Simulation summary

Formula & Case & Functional & Remark & Infrared intensity (per cell, field normal to the surface) [km/mol] \\
\hline
amorphous SiO$_2$ with a surface OH density of 4.1 nm⁻² & band of the skeletal bend at N bonded to two C and Hf (mixed with the skeletal bend at Hf bonded to two N and two O; one mode per cell) at the reacting site before the step O-H* + (O)2Hf(NEtMe)2* → (O)3Hf(NEtMe)* + HNEtMe (earlier: Hf(NEtMe)4 binds at O-H and loses NEtMe as HNEtMe, then the grafted group loses NEtMe as HNEtMe to another O-H), cell covering 1.5 square nanometres & r2SCAN+rVV10 & not checked against measurements; one small patch, and a learned potential made the glass & 4.5 \\
bare Si(100), with buckled dimers (p(2×2)) & band of the bend of CH bonded to two C and Hf (the 2nd highest in wavenumber of 6 such; one mode per cell) at the reacting site after the step HfCp(NMe2)3 → Hf(C5H5)(NMe2)2* + NMe2*, 1.2 nm² cell & r2SCAN+rVV10 & not checked against measurements; the product may have lower forms & 0.0 \\